DFT results

* Li-In compound Li3In2 in No. 166: DFT (r2SCAN) average partial charge on lithium by Bader partitioning 0.85 e, average partial charge on indium by Bader partitioning -1.28 e
* LaNaSTe in No. 166: r2SCAN+rVV10 average partial charge on sodium by Bader partitioning 0.82 e, average partial charge on lanthanum by Bader partitioning 1.89 e, average partial charge on tellurium by Bader partitioning -1.43 e, average partial charge on sulfur by Bader partitioning -1.27 e
* SrLaCu2Sb2 in P-3m1: r2SCAN+rVV10 average partial charge on strontium by Bader partitioning 1.41 e, average partial charge on lanthanum by Bader partitioning 1.49 e, average partial charge on copper by Bader partitioning -0.37 e, average partial charge on antimony by Bader partitioning -1.07 e
* SrAu2Sb2 (strontium gold antimonide) in No. 11: r2SCAN+rVV10 average partial charge on strontium by Bader partitioning 1.47 e, average partial charge on gold by Bader partitioning -0.77 e, average partial charge on antimony by Bader partitioning 0.03 e